Computed values

PBEsol, with HSE06's band energies gives NaSe2Sm [#166] a μ_p along the axis of maximum hole mobility, from full matrix elements of 16 cm² V⁻¹ s⁻¹, a hole DOS effective mass from the HSE06 band structure of 2.12 m₀, a μ_p ∥ c (uniaxial crystal) of 16 cm² V⁻¹ s⁻¹, an absolute value of the Seebeck coefficient S at p = 10¹⁸ cm⁻³ (p-type, same model) of 590 uV/K, a c-axis electron mobility (tetragonal, trigonal or hexagonal) of 42 cm² V⁻¹ s⁻¹ and a weighted hole mobility μ(m*_DOS/m_e)^(3/2) of 46 cm² V⁻¹ s⁻¹.
PBEsol, with HSE06's band energies gives B1 quicklime (carriers: holes) a μ_p along the axis of maximum hole mobility, from full matrix elements of 17 cm² V⁻¹ s⁻¹, a weighted hole mobility μ(m*_DOS/m_e)^(3/2) of 67 cm² V⁻¹ s⁻¹, a τ_m (holes) of 15 fs, a relative contribution of acoustic modes to the resistivity of holes, to the nearest 5% of 5 % and a hole DOS effective mass from the HSE06 band structure of 2.51 m₀.